Simulation summary

## Ga3 In1(100) surface (I4/mmm), film thickness 8.1 Å
HISS results
theoretical E_gap: 0.00 eV

## Ca1 Fe2 P1 Si1, (100)-cut slab, film thickness ~8 Å
HSE06 results
theoretical E_gap: 0.00 eV

## Au1 Ca1 Sn1 Y1 (F4̄3m)
HSE06 results
theoretical E_gap: 0.00 eV

## Mo8 Nb2 W1 (C2/m)
HSE06 results
theoretical E_gap: 0.00 eV

## Fe5Ir (P4/mmm), (101) surface, 8.0 Å film
HSE06 results
theoretical E_gap: 0.00 eV

## Cd3ZnSe3Te (Cm), (010) surface, 10.7 Å film
r2SCAN+rVV10 results
theoretical E_gap: 1.79 eV

## As2 Ni8 Sn1(100) surface (P1̄), film thickness 12.3 Å
LDA results
theoretical E_gap: 0.00 eV

## Cs2NiPo2 (Immm)
HISS results
theoretical E_gap: 1.37 eV

## Ba4 O12 Ta3 Zr1 (R3̄m)
GGA-PBEsol results
theoretical E_gap: 0.00 eV

## eta-AuSn₄(001) surface (Ccce), film thickness 9.8 Å
r²SCAN results
theoretical E_gap: 0.00 eV

## Co1 Cs2 F1 Se2 (P3̄m1)
r²SCAN results
theoretical E_gap: 1.16 eV

## In3 Pt1 Y4 (P4/mmm)
HSE06 results
theoretical E_gap: 0.00 eV

## Ru1 V8(101) surface (I4/mmm), film thickness 11.2 Å
GGA-PBEsol results
theoretical E_gap: 0.00 eV

## Cs2 O4 Os1 (I4̄2m)
PBEsol0 results
theoretical E_gap: 3.39 eV

## Y2NO (R-3m), (11-20) surface, 10.2 Å film
HISS results
theoretical E_gap: 0.00 eV

## In1 Pt4(001) surface (Imma), film thickness 13.9 Å
HISS results
theoretical E_gap: 0.00 eV